DFT results

Within HSE06, tetragonal PtAg3 (#139) (on the lattice of PtZn3) is found to have a calculated band gap E_g of 0.00 eV.
CaRh3Ge2 (P6/mmm) (-2% uniaxial strain along [0001]) was studied in r2SCAN, where its V/N equals 16.9 Å3/atom.